Computed values

crystal; space group; case; functional; mean density of states in a window of roughly ±0.4 eV centred on EF [states/eV per atom]
Nb4Pd5; I4/mmm, #139; V_Pd^0 center (next to 4 Nb and 8 Pd), 27 atoms per supercell; HSE; 0.585